Calculated properties

Task: estimate the PBEsol result for Ru (P63/mmc) (in compression along [10-10], other stresses relaxed).
Answer: true compressive stress (at 0.8% compressive strain) 4.34 GPa, true compressive stress (at 2% compressive strain) 11.3 GPa, true compressive stress (at 4% compressive strain) 23.9 GPa, true compressive stress (at 6% compressive strain) 37.5 GPa, true compressive stress (at 8% compressive strain) 51.4 GPa and true compressive stress (at 10% compressive strain) 63.4 GPa

Q: What does PBEsol give for N1 Ta1 (P-6m2, No. 187) (WC structure, under uniaxial compressive stress along [2-1-10])?
A: The true compressive stress (at 12% compressive strain) is 109.8 GPa, the true compressive stress (at 14% compressive strain) is 136.5 GPa, the true compressive stress (at 16% compressive strain) is 166.3 GPa, the true compressive stress (at 18% compressive strain) is 199.1 GPa and the true compressive stress (at 20% compressive strain) is 236.2 GPa.